Computed values

When tetragonal VNi8 intermetallic (I4/mmm, #139) is calculated with PBEsol, the net moment is 0.1 μB per atom.
When cubic vanadium cobalt antimonide (VCoSb) (F-43m, #216) (all spins aligned parallel) is calculated with PBEsol, the net moment is 0.3 μB per atom. Experimentally, VCoSb (C1b, F-43m) has a saturation moment per atom of 0.06 μB (annealed at 850 C, weak itinerant ferromagnet, static magnetization).